When an O atom (bonded to 2 Ga and 1 Zn; 3.04 Å from the defect) at interstitial H (charge +1; as a hydroxyl; nearest metals Ga at 2.3 Å, Zn at 2.4 Å, Zn at 2.5 Å, Ga at 2.7 Å and Ga at 2.8 Å) in amorphous Ga-Zn-O with Ga:Zn = 1:1 is calculated with LAK on r²SCAN geometries (remark: such values missed their lab check; a learned potential made the glass), the quadrupole coupling C_Q of ¹⁷O is 4.07 MHz.
We ran LAK on r²SCAN geometries on an O atom (bonded to 1 In, 2 Ga and 1 Zn at 1.88 to 2.18 Å) in amorphous In-Ga-Zn oxide (In:Ga:Zn = 1:4:1) (defect-free, quenched sample 8) (remark: such values missed their lab check; a learned potential made the glass) and found that its quadrupole coupling C_Q of ¹⁷O is 1.51 MHz.